formula; symmetry; case; functional; intrinsic resistivity at 300 K [μΩ·cm]; observed
MoB₃ (molybdenum triboride); No. 166; -; r2SCAN; 20.1; -
Ba2TaS2Se2; I4/mmm; -; PBEsol; 64.9; -
intermetallic MoCu₂; No. 227; constrained to the MoNi₂ lattice; PBEsol; 18.0; -
TaAl; I41/amd; -; PBEsol; 23.3; TaAl (phase not stated): resistivity 27 μΩ cm